Calculated properties

| Compound | Symmetry | Method | Result |
|---|---|---|---|
| MgCrRh14 | P4/mmm | r²SCAN | mean Bader basin volume (Mg) 4.8 Å³; mean Bader basin volume (Cr) 9.8 Å³; mean Bader basin volume (Rh) 14.7 Å³ |
| Cu3Ti2Nb2O12 | C2/m | r²SCAN+U | mean Bader basin volume (Cu) 9.3 Å³; mean Bader basin volume (Ti) 6.9 Å³; mean Bader basin volume (Nb) 8.8 Å³; mean Bader basin volume (O) 12.1 Å³ |
| AgCu2SiS4 | I-42m | r²SCAN | mean Bader basin volume (Ag) 20.2 Å³; mean Bader basin volume (Cu) 13.3 Å³; mean Bader basin volume (Si) 6.0 Å³; mean Bader basin volume (S) 24.1 Å³ |
| LaPtZnAl2 | P4/nmm | r²SCAN | mean Bader basin volume (La) 22.1 Å³; mean Bader basin volume (Pt) 34.5 Å³; mean Bader basin volume (Zn) 21.7 Å³; mean Bader basin volume (Al) 10.6 Å³ |
| Sc6MnIr5 | Cmmm | r²SCAN | mean Bader basin volume (Sc) 9.8 Å³; mean Bader basin volume (Mn) 17.1 Å³; mean Bader basin volume (Ir) 25.5 Å³ |
| Ba2InGa4Sn3 | P-4m2 | r²SCAN | mean Bader basin volume (Ba) 28.5 Å³; mean Bader basin volume (In) 28.1 Å³; mean Bader basin volume (Ga) 23.4 Å³; mean Bader basin volume (Sn) 30.8 Å³ |
| GdNi3 | R-3m | r²SCAN | mean Bader basin volume (Gd) 16.2 Å³; mean Bader basin volume (Ni) 13.6 Å³ |
| CuCrO2 (cuprous chromite) | C2/m | r²SCAN+U | mean Bader basin volume (Cu) 14.2 Å³; mean Bader basin volume (Cr) 7.6 Å³; mean Bader basin volume (O) 10.9 Å³ |
| NiRu3As4 | Pm | r²SCAN | mean Bader basin volume (Ni) 11.3 Å³; mean Bader basin volume (Ru) 15.0 Å³; mean Bader basin volume (As) 15.9 Å³ |
| Y3In2Al | P4/mmm | r²SCAN | mean Bader basin volume (Y) 18.3 Å³; mean Bader basin volume (In) 33.5 Å³; mean Bader basin volume (Al) 30.5 Å³ |
| Sn2S3 (tin sesquisulfide) | P21/m | r²SCAN+rVV10 | mean Bader basin volume (Sn) 19.2 Å³; mean Bader basin volume (S) 27.2 Å³ |
| NaZnPO4 | I-4 | r²SCAN | mean Bader basin volume (Na) 9.0 Å³; mean Bader basin volume (Zn) 11.2 Å³; mean Bader basin volume (P) 2.8 Å³; mean Bader basin volume (O) 17.6 Å³ |